Calculations on a sheet of SnCuO2 (+2.4% uniaxial strain in its plane, at right angles to a shortest lattice vector) with PBE+D3(BJ) yield a uniaxial stress as force per unit width (positive for tension) of 1.180 N/m.
Calculations on a 2D form of ordered FeS<sub>0.5</sub>Se<sub>0.5</sub> (-1.5% uniaxial strain along the shortest lattice vector) with DFT (PBEsol) yield a uniaxial stress as force per unit width (positive for tension) of -0.205 N/m.
With optB88-vdW, we obtain for a 2D form of SnMgO<sub>2</sub> (-3% uniaxial strain along the shortest lattice vector) a uniaxial stress as force per unit width (positive for tension) of -0.781 N/m.
Calculations on a 2D form of AlTaSe<sub>2</sub>Te<sub>2</sub> (+1.5% uniaxial strain along the shortest lattice vector) with DFT (PBE) yield a uniaxial stress as force per unit width (positive for tension) of 0.817 N/m.